At the r2SCAN+rVV10 level, an O vacancy near the interface of amorphous Al2O3 on monolayer WSe2 (distance to interface 1 = 4.8 Å, in a-Al2O3, Al coordination number 3) (remark: one site in one model; shallow levels aren't counted; includes a wider rearrangement of the stack; a lower structure may be missing) shows an energetically favoured charge state with the Fermi level at the valence-band maximum of single-layer WSe2 of 2 e and a charge state with the lowest formation energy for EF at the CBM of ML WSe2 of 0.00 e.